Ti2MnPt2CuAl2 (P-4m2, #115); MACE-MPA-0 (machine-learned potential); Voigt–Reuss–Hill shear modulus: 51.85 GPa; Young's modulus (Voigt–Reuss–Hill average): 139.8 GPa; stiffness matrix element C11: 264.0 GPa; stiffness matrix element C12: 51.00 GPa; stiffness matrix element C13: 142.9 GPa; stiffness matrix element C33: 176.1 GPa
TiMo (Fd-3m, #227); EAM (force field); Voigt–Reuss–Hill shear modulus: 71.44 GPa; Young's modulus (Voigt–Reuss–Hill average): 186.2 GPa; stiffness matrix element C11: 222.0 GPa; stiffness matrix element C12: 125.9 GPa; stiffness matrix element C44: 93.18 GPa; Poisson's ratio (Hill): 0.303
Ta3Nb2Ru3 (Cmmm); PET-OMat-S (machine-learned potential); Voigt–Reuss–Hill shear modulus: 82.95 GPa; Young's modulus (Voigt–Reuss–Hill average): 221.5 GPa; Poisson's ratio (Hill): 0.335; aggregate compressional wave velocity VP: 5.075 km/s; isotropic aggregate VS: 2.527 km/s; Debye temperature from elastic constants: 331.7 K
Hf2Nb2C3 (C2/m, #12); PET-MAD-S 1.6 (machine-learned potential); Voigt–Reuss–Hill shear modulus: 134.0 GPa; Young's modulus (Voigt–Reuss–Hill average): 326.9 GPa; Poisson's ratio (Hill): 0.220; aggregate compressional wave velocity VP: 6.021 km/s; isotropic aggregate VS: 3.609 km/s; Debye temperature from elastic constants: 501.2 K
Pd3Au (Cmmm, #65); EAM (force field); Voigt–Reuss–Hill shear modulus: 41.12 GPa; Young's modulus (Voigt–Reuss–Hill average): 114.7 GPa; Poisson's ratio (Hill): 0.395; aggregate compressional wave velocity VP: 4.111 km/s; isotropic aggregate VS: 1.712 km/s; Debye temperature from elastic constants: 232.4 K
TlNiAlF6 (P312, #149); DFT-PBEsol; Voigt–Reuss–Hill shear modulus: 17.33 GPa; Young's modulus (Voigt–Reuss–Hill average): 46.24 GPa; stiffness matrix element C11: 89.71 GPa; stiffness matrix element C12: 44.75 GPa; stiffness matrix element C13: 28.37 GPa; stiffness matrix element C33: 55.35 GPa
fcc titanium; GFN1-xTB (tight binding); Voigt–Reuss–Hill shear modulus: 61.59 GPa; Young's modulus (Voigt–Reuss–Hill average): 162.9 GPa; stiffness matrix element C11: 222.6 GPa; stiffness matrix element C12: 118.5 GPa; stiffness matrix element C44: 68.90 GPa; Poisson's ratio (Hill): 0.323 [measured: Ti (P63/mmc): Poisson's ratio 0.35 (298 K); Ti (hcp, P63/mmc): Young's modulus 106 GPa; Ti (α, P63/mmc): shear modulus 45.6 GPa]
Ti3VC2P2 (P-3m1, #164); PET-OMat-S (machine-learned potential); Voigt–Reuss–Hill shear modulus: 129.3 GPa; Young's modulus (Voigt–Reuss–Hill average): 315.7 GPa; highest zone-center phonon frequency of the computed cell: 594.2 cm-1; energy relative to the P3m1 ordering: 0.131 meV/atom; Poisson's ratio (Hill): 0.221; aggregate compressional wave velocity VP: 8.694 km/s
Zn3P2O8 (P-1, #2); DFT-r2SCAN; Voigt–Reuss–Hill shear modulus: 40.49 GPa; Young's modulus (Voigt–Reuss–Hill average): 105.2 GPa; Poisson's ratio (Hill): 0.299; aggregate compressional wave velocity VP: 5.658 km/s; isotropic aggregate VS: 3.030 km/s
RbMg3CdP3 (Pmm2, #25), lattice fixed to that of CsMg3CdP3; DFT-PBEsol; Voigt–Reuss–Hill shear modulus: 13.00 GPa; Young's modulus (Voigt–Reuss–Hill average): 33.64 GPa; Poisson's ratio (Hill): 0.294; aggregate compressional wave velocity VP: 3.816 km/s; isotropic aggregate VS: 2.060 km/s
Cd5Hg2Se7 (R3m, #160); PET-MAD-S 1.6 (machine-learned potential); Voigt–Reuss–Hill shear modulus: 14.48 GPa; Young's modulus (Voigt–Reuss–Hill average): 39.43 GPa; stiffness matrix element C11: 71.45 GPa; stiffness matrix element C12: 37.88 GPa; stiffness matrix element C13: 33.57 GPa; stiffness matrix element C33: 75.81 GPa
Be2CuScTe4 (Ama2, #40); SevenNet-0+D3(BJ) (machine-learned potential); Voigt–Reuss–Hill shear modulus: 9.90 GPa; Young's modulus (Voigt–Reuss–Hill average): 27.79 GPa; highest zone-center phonon frequency of the computed cell: 415.0 cm-1; energy relative to the I-42m ordering: 1.972 meV/atom; Poisson's ratio (Hill): 0.403; aggregate compressional wave velocity VP: 3.431 km/s
Cu3SbTe4 (I-42m, #121); PET-OMat-S (machine-learned potential); Voigt–Reuss–Hill shear modulus: 13.58 GPa; Young's modulus (Voigt–Reuss–Hill average): 37.36 GPa; stiffness matrix element C11: 64.53 GPa; stiffness matrix element C12: 43.18 GPa; stiffness matrix element C13: 43.53 GPa; stiffness matrix element C33: 61.04 GPa
BaSrPBr (R3m, #160); DFT-r2SCAN; Voigt–Reuss–Hill shear modulus: 18.30 GPa; Young's modulus (Voigt–Reuss–Hill average): 45.84 GPa; stiffness matrix element C11: 60.31 GPa; stiffness matrix element C12: 18.30 GPa; stiffness matrix element C13: 19.44 GPa
NaHgS (C2/m), on the lattice of NaHgSe; DFT-PBEsol; Voigt–Reuss–Hill shear modulus: 5.83 GPa; Young's modulus (Voigt–Reuss–Hill average): 14.85 GPa; Poisson's ratio (Hill): 0.273; aggregate compressional wave velocity VP: 1.903 km/s; isotropic aggregate VS: 1.064 km/s
WCu7 (I4/mmm, #139); MACE-MPA-0 (machine-learned potential); Voigt–Reuss–Hill shear modulus: 35.76 GPa; Young's modulus (Voigt–Reuss–Hill average): 99.89 GPa; stiffness matrix element C11: 275.5 GPa; stiffness matrix element C12: 44.32 GPa; stiffness matrix element C13: 157.8 GPa; stiffness matrix element C33: 187.9 GPa
Sc3PbO (Pm-3m); SevenNet-l3i5 (machine-learned potential); Voigt–Reuss–Hill shear modulus: 47.19 GPa; Young's modulus (Voigt–Reuss–Hill average): 121.6 GPa; stiffness matrix element C11: 158.4 GPa; stiffness matrix element C12: 64.71 GPa; stiffness matrix element C44: 47.43 GPa; Poisson's ratio (Hill): 0.289
trirutile Ta2VO6; DFT-PBEsol (remark: not the ground state); Voigt–Reuss–Hill shear modulus: 91.34 GPa; Young's modulus (Voigt–Reuss–Hill average): 239.1 GPa; stiffness matrix element C11: 272.5 GPa; stiffness matrix element C12: 201.7 GPa; stiffness matrix element C13: 141.9 GPa; stiffness matrix element C33: 359.9 GPa
Ga4Al3N2As5 (Imm2); PET-OMAD-S (machine-learned potential); Voigt–Reuss–Hill shear modulus: 44.79 GPa; Young's modulus (Voigt–Reuss–Hill average): 114.6 GPa; Poisson's ratio (Hill): 0.279; hardness (Vickers, empirical estimate): 6.763 GPa; aggregate compressional wave velocity VP: 5.513 km/s; isotropic aggregate VS: 3.053 km/s
Fr3HCl2 (P-3m1, #164); PET-MAD-S 1.6+D3(BJ) (machine-learned potential); Voigt–Reuss–Hill shear modulus: 6.38 GPa; Young's modulus (Voigt–Reuss–Hill average): 16.56 GPa; stiffness matrix element C11: 22.01 GPa; stiffness matrix element C12: 9.20 GPa; stiffness matrix element C13: 9.13 GPa; stiffness matrix element C33: 24.21 GPa
CaCdMg4Cu4 (P-1, #2); PET-OMat-S (machine-learned potential); Voigt–Reuss–Hill shear modulus: 21.13 GPa; Young's modulus (Voigt–Reuss–Hill average): 55.66 GPa; Poisson's ratio (Hill): 0.317; aggregate compressional wave velocity VP: 4.277 km/s; isotropic aggregate VS: 2.213 km/s; Debye temperature from elastic constants: 274.5 K
Fe2Co2Ni (R3m, #160); EAM (force field); Voigt–Reuss–Hill shear modulus: 47.22 GPa; Young's modulus (Voigt–Reuss–Hill average): 127.8 GPa; stiffness matrix element C11: 256.1 GPa; stiffness matrix element C12: 108.3 GPa; stiffness matrix element C13: 76.44 GPa; stiffness matrix element C33: 275.8 GPa
Mn4FePtNi4 (P4mm); PET-OMat-S (machine-learned potential) (remark: doubtful: it relaxed to a cell whose proportions differ from the given one's by over 8%); Voigt–Reuss–Hill shear modulus: 38.06 GPa; Young's modulus (Voigt–Reuss–Hill average): 105.4 GPa; stiffness matrix element C11: 181.6 GPa; stiffness matrix element C12: 121.6 GPa; stiffness matrix element C13: 151.6 GPa; stiffness matrix element C33: 158.6 GPa
La2Al4Si4ON (P4/mmm); MACE-MPA-0 (machine-learned potential) (remark: doubtful: it relaxed to a cell whose proportions differ from the given one's by over 8%); Voigt–Reuss–Hill shear modulus: 22.30 GPa; Young's modulus (Voigt–Reuss–Hill average): 63.03 GPa; stiffness matrix element C11: 140.7 GPa; stiffness matrix element C12: 78.45 GPa; stiffness matrix element C13: 107.7 GPa; stiffness matrix element C33: 317.9 GPa
Co2Pt4AuCu (P4mm, #99); PET-OMat-S (machine-learned potential); Voigt–Reuss–Hill shear modulus: 63.89 GPa; Young's modulus (Voigt–Reuss–Hill average): 171.9 GPa; stiffness matrix element C11: 324.6 GPa; stiffness matrix element C12: 100.7 GPa; stiffness matrix element C13: 146.8 GPa; stiffness matrix element C33: 232.4 GPa
BaLuTe2F (P4/mmm, #123); DFT-r2SCAN; Voigt–Reuss–Hill shear modulus: 29.66 GPa; Young's modulus (Voigt–Reuss–Hill average): 74.42 GPa; stiffness matrix element C11: 106.8 GPa; stiffness matrix element C12: 25.83 GPa; stiffness matrix element C13: 12.91 GPa
BaNaBiTe3 (P2_1/m, #11); PET-MAD-S 1.6 (machine-learned potential); Voigt–Reuss–Hill shear modulus: 11.82 GPa; Young's modulus (Voigt–Reuss–Hill average): 30.24 GPa; Poisson's ratio (Hill): 0.279; aggregate compressional wave velocity VP: 2.563 km/s; isotropic aggregate VS: 1.419 km/s; Debye temperature from elastic constants: 143.3 K
Au5Li4 (I4/mmm, #139); PET-MAD-S 1.6 (machine-learned potential); Voigt–Reuss–Hill shear modulus: 16.55 GPa; Young's modulus (Voigt–Reuss–Hill average): 45.79 GPa; stiffness matrix element C11: 93.94 GPa; stiffness matrix element C12: 40.30 GPa; stiffness matrix element C13: 55.18 GPa; stiffness matrix element C33: 107.0 GPa
CoPt (Pnma, #62); MACE-MPA-0 (machine-learned potential); Voigt–Reuss–Hill shear modulus: 83.95 GPa; Young's modulus (Voigt–Reuss–Hill average): 224.6 GPa; Poisson's ratio (Hill): 0.338; aggregate compressional wave velocity VP: 4.687 km/s; isotropic aggregate VS: 2.320 km/s; Debye temperature from elastic constants: 325.4 K [measured: CoPt (phase not stated): Young's modulus 196.13 GPa (tempered after quenching, partly ordered)]
Gd3TiO (P-4m2, #115); DFT-r2SCAN (remark: doubtful); Voigt–Reuss–Hill shear modulus: 40.43 GPa; Young's modulus (Voigt–Reuss–Hill average): 102.0 GPa; stiffness matrix element C11: 108.7 GPa; stiffness matrix element C12: 56.85 GPa; stiffness matrix element C13: 49.87 GPa; stiffness matrix element C33: 111.3 GPa
Ga3Al4P6As (R3m, #160); MACE-MPA-0 (machine-learned potential); Voigt–Reuss–Hill shear modulus: 42.64 GPa; Young's modulus (Voigt–Reuss–Hill average): 110.0 GPa; stiffness matrix element C11: 154.7 GPa; stiffness matrix element C12: 60.18 GPa; stiffness matrix element C13: 48.87 GPa; stiffness matrix element C33: 161.5 GPa
AgAuZnSiTe4 (I-4, #82); DFT-r2SCAN; Voigt–Reuss–Hill shear modulus: 17.68 GPa; Young's modulus (Voigt–Reuss–Hill average): 47.53 GPa; stiffness matrix element C11: 64.59 GPa; stiffness matrix element C12: 41.71 GPa; stiffness matrix element C13: 44.00 GPa